DFT results

isolated W atom on substrate-free 1H-WS₂ single layer with a same-side S vacancy pair on nearest-neighbour sites of the upper face
functional: r²SCAN+rVV10
remark: not checked against measurements; from below, a trap on the path costs more to leave; leaving the opening costs more
through-layer migration barrier for an atom landing on the upper face, relative to its landing site: 3.36 eV
penetration barrier from below, relative to the landing site: 1.71 eV

O₂_i molecule in a-In-Ga-Zn-O at an In:Ga:Zn atomic ratio of 2:1:2, at a void-edge site hosting molecular O₂ (S = 1) at q = 0, one O coordinated to Zn at 2.44 Å and the other to no metal
functional: DD-PBE0
remark: a learned potential made the glass; not checked against measurements, and a related check on crystals missed; one site in one model; includes a lasting rearrangement of the glass
effective Hubbard correlation energy U of the defect: 0.54 eV

InGaZnO₄ in the amorphous state, Ga atom (neighbours O at 1.83, 1.85, 1.90 and 1.90 Å; nearest metal Zn at 3.01 Å; 4.36 Å from the defect) at an O vacancy (charge +1; the missing O was bonded to 2 In, 1 Ga and 1 Zn; nearest metals In at 2.0 Å, Zn at 2.2 Å, Ga at 2.3 Å, In at 2.8 Å and Zn at 3.2 Å)
functional: HSE06 on r²SCAN geometries
remark: a learned potential made the glass; it may ionize in a larger cell; this form is never the stable one in HSE06
integrated s spin density within the atom's PAW sphere: 0.007 electrons
p-projected spin density integrated over the atomic PAW sphere: 0.006 electrons
on-site d spin population (PAW sphere): 0.001 electrons

RhSi (Pnma), H trapped at a vacancy of Si, H next to 3 Rh
functional: r2SCAN
d_min(H-Rh): 1.79 Å
off-centre distance of hydrogen from the closest ideal silicon site (vacated): 1.09 Å

the reaction SiF3N(CH3)2* → N(CH3)2* + SiF3* on Si-terminated tetragonal MoSi2(112)
functional: rev-vdW-DF2
remark: this method missed its lab check
Ea from the adsorbed reactant: 0.62 eV
transition-state level on the energy profile, with the gas-phase reactant as zero: -0.21 eV

α-quartz SiO2 (P3221), B on Si's site next to a vacancy of O, charge 0, spin 1/2, about C1 symmetry
functional: HSE06
total spin population on the B atoms: 0.02 electrons
total spin population on the O atoms: 0.26 electrons
total spin population on the Si atoms: 0.72 electrons

a 5-layer stack of MoS2 in AbA CaC AbA BaB AbA stacking, sites lettered from the bottom, anions in capitals
functional: HSE06 on r²SCAN+rVV10 geometries
remark: not checked against measurements
average electrostatic potential at the atoms of layer 2 relative to those of layer 1 (layers numbered from the bottom): 56.6 mV
average electrostatic potential at the atoms of layer 3 relative to those of layer 2 (layers numbered from the bottom): -51.3 mV
average electrostatic potential at the atoms of layer 4 relative to those of layer 3 (layers numbered from the bottom): -1.2 mV
average electrostatic potential at the atoms of layer 5 relative to those of layer 4 (layers numbered from the bottom): -6.5 mV

Si(100)-(2×1), with one OH and one H on each dimer, and every OH on the same side of the row, N atom (in a molecule with no bond to the surface; bonded to 2 H and C; accepting an H bond from O, donating an H bond to O) of intact adsorbed aniline, coverage 0.85 per nm²
functional: HSE06 ΔSCF on r²SCAN+rVV10 geometries
N 1s binding energy (referenced to the vacuum level of the adsorbate-free surface, calibrated to one measured line): 404.37 eV

amorphous Si₃N₄ surface with 4.3 NH₂ nm⁻² and 4.3 NH nm⁻², reaction SiH2I2 → SiH2I* + I*, lateral cell area: 1.16 nm²
functional: HSE06-D3(BJ)//r²SCAN+rVV10
remark: not checked against measurements; its edge-sharing tetrahedra may be unusually reactive; one patch of a glass that a learned potential made; the slab has a lower form
reaction energy from the separated reactants to the adsorbed products: -1.43 eV

substitution step from [WO₂(OH)₂(H₂O)₂] + C₆H₆O to [WO₂(C₆H₅O)(OH)(H₂O)₂] + H₂O in water, ligand, in any protonation state: phenolate
functional: r²SCAN-D4/SMD//B3LYP-D4 with no outer waters
remark: not checked against measurements, and ωB97M-V/SMD's mean absolute error on binding constants is 8.1 log units
common logarithm of the reaction equilibrium constant at 25 °C: -1.9

bare Cu(111) surface, Ge atom (in Ge2H5; bonded to 3 H and Ge) of reacted Ge2H6 (split into Ge2H5 (on Cu) and H (on Cu)), surface coverage 1.14 nm⁻²
functional: r²SCAN ΔSCF on r²SCAN+rVV10 geometries
remark: not checked against measurements; a 3p hole stands in for the 3d one; other products may be lower
Ge 3d5/2 CLS (reference: Ge bonded to 3 H and Ge in Ge₂H₆ gas, adsorbate-free surface WF added): -1.84 eV
initial-state component of the Ge 3d5/2 binding-energy shift with respect to Ge bonded to 3 H and another Ge in the free Ge₂H₆ molecule (vacuum-referenced by adding the adsorbate-free surface's work function): 0.86 eV
final-state contribution ΔE_final to the Ge 3d5/2 BE shift from Ge bonded to 3 H and Ge in gaseous Ge₂H₆ (vacuum-referenced by adding the adsorbate-free surface's work function): -2.70 eV

isolated Si⁰–Ag⁰ atom pair, lowest state found, referenced to the free atoms
functional: scalar-relativistic PBE0
remark: not checked against measurements
pair interaction energy at an interatomic distance of 1.1 Å: 62.81 eV
pair interaction energy at an interatomic distance of 1.2 Å: 39.26 eV
pair interaction energy at an interatomic distance of 1.3 Å: 24.73 eV
pair interaction energy at an interatomic distance of 1.4 Å: 15.53 eV
pair interaction energy at an interatomic distance of 1.5 Å: 9.525 eV
pair interaction energy at an interatomic distance of 1.6 Å: 5.473 eV